First-principles data

optB86b-vdW on r2SCAN geometries run on nickel monoaluminide (space group Pm-3m), Cu diffusion by exchange with a vacancy, on the Al sublattice, in a pair with one Al vacancy (remark: not checked against measurements; activation energies built on it missed their lab check) finished: migration barrier in all three dimensions = 2.23 eV, highest transition-state energy among the impurity hops, referenced to the ground-state impurity–vacancy complex = 2.23 eV
r2SCAN+rVV10 run on H_N at the 180° (11-20) domain wall in wurtzite AlN, defect in the +2 charge state, armchair inversion domain wall, 1 defect/107 Å² of wall finished: minimum H bond length at the lowest-energy domain-wall site = 1.90 Å, Bader atomic charge of H in the minimum-energy configuration at the domain wall = -0.88 e, shortest H bond length in the preferred domain = 2.00 Å, net Bader charge of H in the lower-energy domain = -0.88 e
HSE run on gallium antimonide, Ge replacing Ga (Ge_{Ga}), q = +1 finished: Ge self-force constant (same in all directions) = 9.9 eV/Å²
HSE06-D3(BJ)//r2SCAN+rVV10 run on otherwise H-terminated Si(001)-(2×1), reaction CH3* + H* → CH4(g) (recombinative desorption) at facing atoms of two dimer rows (Ge-CH3 and Ge-H), in-plane supercell area 2.36 nm² (remark: not checked against measurements; a state with two lone dangling bonds may have a lower, spin-polarized form) finished: energy change of reaction, final state = separated products = 1.41 eV, reaction energy with products still adsorbed = 1.24 eV, energy cost of desorbing the gaseous product from the surface = 0.18 eV
rev-vdW-DF2//r2SCAN+rVV10 run on bare W(110) surface, dichlorobis(cyclopentadienyl)hafnium adsorbed on a full inhibitor layer of bis(dimethylamino)dimethylsilane (bound by SiMe2(NMe2)2 → SiC4H12N* + C2H6N*; 1.3 per nm²), less one molecule per cell,, in-plane cell area 1.48 nm² (remark: not checked against measurements) finished: adsorption energy of the intact molecule, negative when bound = -1.66 eV
HSE06 on r2SCAN geometries run on a-InGaO (In:Ga = 1:1), H atom (of a hydroxyl; nearest O at 0.993 and 1.77 Å; its O has Ga at 1.93 Å (which has 5 O), In at 2.12 Å (5 O)) at interstitial H (charge +1; as a hydroxyl; nearest metals Ga at 2.4 Å, In at 2.6 Å, In at 2.6 Å, In at 2.9 Å and In at 3.2 Å) (remark: such values missed their lab check, which had only other elements; a learned potential made the glass) finished: quadrupolar coupling C_Q(²H) = 0.213 MHz, quadrupole asymmetry parameter η = 0.11
LAK on r2SCAN geometries run on a-InGaZnO4 at a low density of 4.75 g/cm³, In atom (neighbours O at 2.02, 2.04, 2.16, 2.21 and 2.41 Å; nearest metal Ga at 3.11 Å; 4.9 Å from the defect) at an O vacancy (charge +1; the missing O was bonded to 1 In and 3 Zn; nearest metals In at 2.1 Å, Zn at 2.1 Å, Zn at 2.4 Å, Zn at 3.0 Å and Zn at 3.1 Å) (remark: not checked against measurements; a learned potential made the glass; it may ionize in a larger cell; the isotropic part lacks core polarization; this form is never the stable one in HSE06) finished: a_iso(¹¹⁵In) = 109 MHz, ¹¹⁵In hyperfine coupling tensor principal component (smallest in magnitude) = 105 MHz, principal ¹¹⁵In hyperfine coupling constant of intermediate magnitude = 105 MHz, strongest principal hyperfine coupling to the indium-115 nucleus = 116 MHz
ωB97M-V//ωB97X-D3(BJ) run on pyridine-loss channel leading to Ni(CO)3⁻ in gas-phase DEA to Ni(CO)3·py, py: pyridine (remark: not checked against measurements; the double hybrid and the other functionals disagree) finished: thermodynamic threshold energy at 0 K = -0.24 eV
rev-vdW-DF2 run on the reaction SiH2* → SiH* + H* on Ni/Si-terminated NiSi(010) (axes b < a < c) (remark: the saddle has no imaginary mode on a rigid slab) finished: Si-H bond length in the transition state (breaking bond) = 1.89 Å, net Bader charge of the adsorbate at the transition state = -0.31 e, ZPE(TS) − ZPE(reactant state) = -0.04 eV
HSE06 on r2SCAN geometries run on gallium nitride (space group P63mc), hexagonal wurtzite, tensile loading parallel to [10-10], cell otherwise free to deform (remark: the same calculation in r2SCAN missed its lab check) finished: theoretical tensile strength (estimated at the strain of the r2SCAN stress peak) = 40.2 GPa
PBEsol on HSE06 geometries run on HZO (space group Pc), hafnium–oxygen divacancy (V_{Hf}–V_{O}), polar orthorhombic phase, Hf and Zr in alternate (001) planes, charge -3, spin 1/2, on the O site with 2 Hf and 1 Zr at a mean 2.11 Å, about C1 symmetry, nucleus: O with 1 Hf at 1.94 Å and 1 Zr at 1.99 Å, 3.07 Å from the atom with the most spin finished: isotropic ¹⁷O hyperfine constant A_iso = -8.17 MHz, ¹⁷O anisotropic hfi parameter (A∥ − a)/2 = -1.15 MHz, ¹⁷O quadrupole coupling constant = -0.87 MHz, atomic spin population (Voronoi partitioning) = 0.034 electrons
r²SCAN run on H at an interstitial site in amorphous Ga-Zn oxide (Ga:Zn = 1:1 at. ratio), hydroxyl form, q = +1, O bound to Ga/Zn at 1.88/2.02 Å, next-closest O to H 1.69 Å away (remark: a learned potential made the glass; this method's wavenumbers just missed their lab check) finished: harmonic wavenumber of the O–H stretching mode = 3132 cm⁻¹, O–H bond length = 0.994 Å, net Bader charge of H = 0.60 e
ωB97M-V//ωB97X-D3(BJ) run on the gas-phase dissociation SiClBrI⁻ → SiBrI + Cl⁻ (remark: not checked against measurements) finished: 0 K dissociation energy = 2.45 eV
ωB97M-V//r2SCAN+rVV10 run on a-Si3N4 with 4.3 NH2/nm² and 4.3 NH/nm², inhibitor layer of CF3COOH (bound by CF3COOH + NH2* → C2O2F3* + NH3), in-plane cell area 1.16 nm² (remark: r2SCAN+rVV10 missed its lab check on layers' densities and losses; one patch of a glass that a learned potential made; the slab has a lower form) finished: reaction energy per additional molecule on increasing the coverage from 0 to 0.9 nm⁻² = -0.99 eV, reaction energy per additional molecule on increasing the coverage from 0.9 to 1.7 nm⁻² = -0.72 eV, reaction energy per additional molecule on increasing the coverage from 1.7 to 2.6 nm⁻² = -0.63 eV, reaction energy per additional molecule on increasing the coverage from 2.6 to 3.4 nm⁻² = -0.37 eV, reaction energy per additional molecule on increasing the coverage from 3.4 to 4.3 nm⁻² = -0.27 eV
one-shot HSE06 on r2SCAN+rVV10 orbitals and geometries run on isolated ZnO(10-10) slab of 6 cation planes built from the P6_3mc wurtzite phase, 2×1 cell, with 1 × (O replaced by 2 F) on each face per 34 Å² cell (remark: not checked against measurements) finished: surface formation energy (mean of both faces, relative to the crystal and free HF and H2O at 0 K) = 0.26 J/m2, energy relative to the bulk wurtzite (P63mc) phase and free HF and H2O at 0 K = 46.2 meV per cation, ΔE_rxn per O exchanged for 2 F (clean-slab reference, HF consumed, H2O formed, negative if favored) = -1.561 eV, ionisation energy change ΔIE from the bare film (bulk band-edge reference, two-face average) = 0.80 eV
scalar-relativistic Hartree-Fock run on an isolated pair of neutral K and Ca atoms, lowest electronic state found, relative to the separate atoms (remark: not checked against measurements) finished: V(r = 1.8 Å) = 9.770 eV, V(r = 2 Å) = 6.148 eV, V(r = 2.2 Å) = 4.038 eV, V(r = 2.4 Å) = 2.817 eV, V(r = 2.6 Å) = 2.038 eV, V(r = 2.8 Å) = 1.498 eV